Computed values

Crystal, Symmetry, System, Functional, Remark, Result
Si₃Y₅, #140, "neutral point defect V_Si (10-fold site), 32 atoms per supercell", DFT-HSE06, -, DOS within ~0.4 eV of EF 0.850 states/eV per atom
InPd₃, #221, "point defect Ge_In, site fraction 1/8", DFT-PBEsol, -, substitution energy E_sub 0.18 eV
Cs2SnZn2Te4, C2/m, "(010) surface, 9.0 Å film", DFT-PBEsol, -, surface energy σ 0.26 J/m^2
HfSe₆Sn₂, #148, "sheet, 2 monolayers", r2SCAN+D3(BJ), -, electron affinity (EA) 5.73 eV
Ru₂SiW (110) surface, #123, 8.1-Å-thick slab, DFT-HSE06, -, calculated VBM–CBM gap 0.00 eV
As₆BGa₃In₂, #6, -, PBEsol0, doubtful: it includes the strain energy of another functional's geometry, formation energy referenced to the Pm phases of In₅BAs₆ and Ga₅BAs₆ 15.84 meV per atom
Y4Ru3In, P4/mmm, -, DFT-PBEsol, -, DOS within ~0.4 eV of EF 0.561 states/eV per atom
Cs2MgFeC6N6, Fm-3m, "neutral N vacancy, 32-atom cell", DFT-PBEsol, -, mean outward displacement of first-shell atoms from the defect site -0.081 Å; largest displacement of a host atom 0.148 Å